DFT results

formula  symmetry  system  method  remark  result
monoclinic Sc3Ni7P4  C2/m  Mn(Ni) (site 2 of 4), substituted fraction x = 1/14  r2SCAN meta-GGA  -  electronic density of states near the Fermi level (within about 0.4 eV) 0.522 states/eV per atom; near-EF spin polarization 3.37 %; cell spin magnetic moment 4.514 μ_B; maximum spin magnetic moment on a single atom 3.345 μ_B
monoclinic La5YSb6 (010)  C2/m  slab thickness = 20.4 Å  r2SCAN meta-GGA  -  electronic density of states near the Fermi level (within about 0.2 eV) 0.169 states/eV per atom
tetragonal Y3ScAg2 (101)  P4/mmm  slab thickness = 10.2 Å  DFT-LDA  -  workfunction 2.94 eV
monoclinic Sr2In3Bi2 (110)  C2/m  slab thickness = 14.2 Å  N12  -  workfunction 2.85 eV
orthorhombic ScPd (110)  Cmcm  slab thickness = 9.4 Å  DFT-LDA  -  electronic density of states near the Fermi level (within about 0.2 eV) 0.850 states/eV per atom
ordered Ba0.75Sr0.25  -  (001) surface slab, ~14 Å slab cut parallel to {110} of the cubic parent structure, with Hg occupying the outermost Ba sites  MS-PBEl  -  workfunction 2.53 eV
V2CrB6  P6/mmm  Ta substituting for V, 1 in 12  SevenNet-l3i5 (machine-learned potential)  -  substitution energy E_sub 0.47 eV
tetragonal U2N2Te  I4/mmm  -  r2SCAN meta-GGA  -  electronic density of states near the Fermi level (within about 0.4 eV) 0.770 states/eV per atom; near-EF spin polarization 99.19 %; maximum spin magnetic moment on a single atom 1.958 μ_B
monoclinic Ga3SeS2  Cm  atomically thin sheet, 1 ML  HISS  -  theoretical smallest direct gap 3.692 eV
orthorhombic SrLuCuSe3  Cmcm  S(Se) (5-fold site), substituted fraction x = 1/18  HSE06 hybrid DFT  -  substitution energy E_sub -0.20 eV
trigonal Y9Al3S2O  P-3m1  -  DFT (PBEsol)  -  E_form -1.04 eV/atom
monoclinic Sr3CaY2O6  Cm  -  HISS  -  atomic volume 15.1 Å^3/atom
rhombohedral RbICl6  R-3m  -  DFT (PBEsol)  -  atomic volume 30.3 Å^3/atom
monoclinic La3Co2Ni4  C2/m  Y(La) (site 2 of 2), substituted fraction x = 1/9  GAM  -  electronic density of states near the Fermi level (within about 0.4 eV) 0.979 states/eV per atom
tetragonal Sc4FeGa3 (110)  P4/mmm  slab thickness = 6.8 Å  r2SCAN meta-GGA  -  net magnetic moment μ 0.07 Bohr magnetons per atom
monoclinic K2Ti2O5 (010)  C2/m  slab thickness = 7.5 Å  r2SCAN meta-GGA  -  E_vac − E_CBM 1.70 eV
monoclinic Cu2ZrSSeTe  C2/m  -  DFT (PBEsol)  doubtful: the gap is so narrow that the bands may be crossed or inverted  theoretical Eg 0.02 eV
tetragonal Nb2CrB2  P4/mbm  -  PBEsol+SOC  -  electronic density of states near the Fermi level (within about 0.4 eV) 0.357 states/eV per atom
SnPt3S2Se6  -  neutral Va(Se) (site 2 of 6) in a sheet, 36-atom supercell  HSE06 hybrid DFT  -  geometric thickness (center to center of the outermost atoms) 3.109 angstrom; average outward relaxation of the first-neighbor shell around the defect -0.015 angstrom; largest displacement of a host atom 0.119 angstrom
C40 NbSi2 (0001)  P6_222  slab thickness = 8.8 Å  r2SCAN meta-GGA  -  electronic density of states near the Fermi level (within about 0.2 eV) 0.722 states/eV per atom
tetragonal ZrTi2Pt9  P4/mmm  neutral Va(Pt) (site 3 of 4), pure-element reservoirs, 24-atom supercell  r2SCAN meta-GGA  -  ΔEf 2.21 eV
tetragonal ordered PdIn0.75Al0.25  P4/mmm  neutral Pd(Al), 32-atom supercell  DFT (PBEsol)  -  electronic density of states near the Fermi level (within about 0.4 eV) 0.366 states/eV per atom
paraelectric alpha-K2ZnBr4  -  Cu(Zn), 12.5% Cu substitution  r2SCAN meta-GGA  -  cell spin magnetic moment 1 μ_B; maximum spin magnetic moment on a single atom 0.517 μ_B
rhombohedral CsLi2BiBr6  R-3  Pd(Li), substituted fraction x = 1/6  DFT (PBEsol)  -  substitution energy E_sub 3.66 eV